First-principles data

Compound & Symmetry & System & Method & Remark & Energy relative to the unstrained cell [meV/atom] & Uniaxial stress, positive in tension [GPa] \\
\hline
rhombohedral MnO & R-3m & ε = +2% along [11-20], all other strain components zero & PET-OMat-S (machine-learned potential) & doubtful & 3.181 & 4.385 \\